At the RPBE level, isolated Cu(ads) at step B (triangular microfacet) of Ni(111) shows a distance to the nearest Ni atom (at the step's foot) of 2.42 Å, a Bader charge (at the step's foot) of 0.04 e and a magnitude of its Hirshfeld spin moment (at the step's foot) of 0.01 μB.
At the r2SCAN+rVV10 level, a Ti adatom on bare NiAl(110) shows a distance to the nearest Ni atom (at the easiest hop's saddle) of 2.18 Å, a height above the clean surface's outermost atom (at the easiest hop's saddle) of 1.83 Å, a Bader charge (at the easiest hop's saddle) of 0.91 e and a magnitude of its Hirshfeld spin moment (at the easiest hop's saddle) of 1.83 μB.